At the DFT-PBEsol level, CrPt5 in Cm, monoclinic shows a net magnetization of 0.3 Bohr magnetons per atom.

At the HLE17 level, Pb2U in Cmmm, orthorhombic shows a net magnetization of 1.2 Bohr magnetons per atom.